With r2SCAN+rVV10, we obtain for KYSe2 (R-3m, #166) a static dielectric constant used in the polaron calculation of 10.9. Calculations on K2Se3 (Cmc21) with r2SCAN+rVV10 yield a static dielectric constant used in the polaron calculation of 8.6. Calculations on magnesium fluosilicate (MgSiF6) (R-3, #148) with r²SCAN yield a static dielectric constant used in the polaron calculation of 4.4. With r²SCAN, we obtain for MgAl2C2 (P63/mmc, #194) a static dielectric constant used in the polaron calculation of 21.2. With r²SCAN, we obtain for KSrP (P-62m, #189) a static dielectric constant used in the polaron calculation of 12.4.